Computed values

Q: What does RPBE give for the BaB2C2(001) surface [P4/mbm] (slab: large)?
A: The Ead of H using RPBE is -0.21 eV.

Q: What does RPBE give for the ZrPdAu2(001) surface [Pmmn]?
A: The Ead of H using RPBE is 0.01 eV.

Task: estimate the RPBE result for the Mn7Ni2Ga7(122) surface [Pmm2] (slab: large).
Answer: Ead of H using RPBE -0.46 eV, Ead of N using RPBE -0.38 eV and RPBE adsorption energy difference E_ads(H) − E_ads(N) -0.07 eV

Task: estimate the RPBE result for the CeB2C2(001) surface [P4/mbm] (slab: large).
Answer: Ead of H using RPBE -0.84 eV

Q: What does RPBE give for the (010) surface of Ni3Rh2AgGa4Bi [Cmcm]?
A: The Ead of H using RPBE is 0.73 eV.

Q: What does RPBE give for the (111) surface of LaNiC2 [Amm2]?
A: The Ead of H using RPBE is -1.09 eV.

Q: What does RPBE give for the Co2Pt7(0001) surface [P6_3/mcm] (slab: large)?
A: The Ead of H using RPBE is -0.05 eV, the DFT-RPBE CO adsorption energy is -1.00 eV and the H adsorption energy minus CO adsorption energy (RPBE) is 0.95 eV.

Q: What does RPBE give for the Zr3Sn2ON(001) surface [P2/m] (slab: large)?
A: The Ead of H using RPBE is 0.29 eV.

Q: What does RPBE give for the Zr2W7Cu3(001) surface [P4/mmm] (slab: large)?
A: The Ead of H using RPBE is -0.35 eV, the Ead of N using RPBE is -0.86 eV and the RPBE adsorption energy difference E_ads(H) − E_ads(N) is 0.51 eV.

Task: estimate the RPBE result for the Co3Ni2BeGe3(10-10) surface [P6_3/mcm] (slab: large).
Answer: Ead of H using RPBE -0.32 eV, Ead of S using RPBE -0.92 eV and RPBE adsorption energy difference E_ads(H) − E_ads(S) 0.60 eV

Q: What does RPBE give for Cu4Pd12S7 [I-43m] (remark: −0.05 eV on another face)?
A: The Ead of H using RPBE is -0.35 eV.

Task: estimate the RPBE result for the Ca2La12PtTe13(3-1-24) surface [R-3].
Answer: Ead of H using RPBE -0.45 eV

Q: What does RPBE give for the Zr8Ge8Sb2AsTe5(001) surface [Cmm2] (slab: large)?
A: The Ead of H using RPBE is -0.06 eV, the DFT-RPBE OH adsorption energy is 0.39 eV and the H adsorption energy minus OH adsorption energy (RPBE) is -0.46 eV.

Q: What does RPBE give for the Ru3AlGe2(100) surface [Cmmm]?
A: The Ead of H using RPBE is -0.12 eV, the Ead of S using RPBE is -0.59 eV and the RPBE adsorption energy difference E_ads(H) − E_ads(S) is 0.47 eV.

Task: estimate the RPBE result for the (010) surface of ScMg2Ni [Cmcm].
Answer: Ead of H using RPBE -0.63 eV, DFT-RPBE CO adsorption energy -1.41 eV and H adsorption energy minus CO adsorption energy (RPBE) 0.79 eV

Q: What does RPBE give for the Ni2ZnGa(110) surface [Fm-3m]?
A: The Ead of H using RPBE is -0.36 eV, the DFT-RPBE CH3 adsorption energy is 1.19 eV and the H adsorption energy minus CH3 adsorption energy (RPBE) is -1.55 eV.

Task: estimate the RPBE result for the Ir3Pt2Sn4Bi2(0001) surface [P-3m1] (slab: large).
Answer: Ead of H using RPBE 0.56 eV, Ead of O using RPBE 1.49 eV and RPBE adsorption energy difference E_ads(H) − E_ads(O) -0.93 eV

Q: What does RPBE give for the Rh2InGa(110) surface [Fm-3m]?
A: The Ead of H using RPBE is -0.25 eV.

Q: What does RPBE give for the Mn3N(001) surface [I4/mmm]?
A: The Ead of H using RPBE is -0.06 eV, the DFT-RPBE OH adsorption energy is 0.39 eV and the H adsorption energy minus OH adsorption energy (RPBE) is -0.45 eV.

Q: What does RPBE give for the (0001) surface of Li2Pt3As [R-3m]?
A: The Ead of H using RPBE is -0.24 eV.

Task: estimate the RPBE result for the NiIrSn2(11-20) surface [P-3m1].
Answer: Ead of H using RPBE -0.54 eV

Q: What does RPBE give for the VMo7PdAu3(001) surface [C2/m] (slab: large)?
A: The Ead of H using RPBE is 0.25 eV, the DFT-RPBE CO adsorption energy is -0.59 eV and the H adsorption energy minus CO adsorption energy (RPBE) is 0.84 eV.

Q: What does RPBE give for the Ni4GaSi7(0001) surface [R3m] (slab: large)?
A: The Ead of H using RPBE is -0.14 eV, the DFT-RPBE CO adsorption energy is 0.00 eV and the H adsorption energy minus CO adsorption energy (RPBE) is -0.14 eV.

Q: What does RPBE give for the NiCu2Sn3(21-30) surface [P6_3/mmc] (slab: large) (remark: relaxed again to a volume 12% larger than its try's)?
A: The Ead of H using RPBE is -0.16 eV, the Ead of S using RPBE is -0.82 eV and the RPBE adsorption energy difference E_ads(H) − E_ads(S) is 0.67 eV.

Task: estimate the RPBE result for the SrRuGe3(100) surface [I4mm].
Answer: Ead of H using RPBE -0.22 eV

Q: What does RPBE give for the (001) surface of TiRu2Zn2 [I4/mmm] (slab: large)?
A: The Ead of H using RPBE is -0.17 eV, the DFT-RPBE CO adsorption energy is -1.12 eV and the H adsorption energy minus CO adsorption energy (RPBE) is 0.95 eV.

Task: estimate the RPBE result for the Ag2CdSnTe3S(010) surface [Cm] (remark: relaxed again to a volume 10% larger than its try's).
Answer: Ead of H using RPBE 0.46 eV

Q: What does RPBE give for MgPd8Sb2 [Immm]?
A: The Ead of H using RPBE is -0.39 eV and the Ead of S using RPBE is -0.91 eV.

Task: estimate the RPBE result for Li2Mg6NiCu6Sn7 [R3].
Answer: Ead of H using RPBE -0.42 eV

Q: What does RPBE give for the Ni2Cu2Zn3Sn(112) surface [P-4m2]?
A: The Ead of H using RPBE is -0.17 eV.

Q: What does RPBE give for the Pt2Si3(0001) surface [P6_3/mmc] (slab: large)?
A: The Ead of H using RPBE is -0.46 eV, the DFT-RPBE CO adsorption energy is -0.44 eV and the H adsorption energy minus CO adsorption energy (RPBE) is -0.02 eV.

Q: What does RPBE give for the Ti4V2O9(01-12) surface [P-3c1]?
A: The Ead of H using RPBE is 0.28 eV.